formula, space group, theory, remark, highest zone-center phonon frequency [cm⁻¹]
VSiC2, #6, PET-OMat-S (machine-learned potential), without LO-TO splitting, 944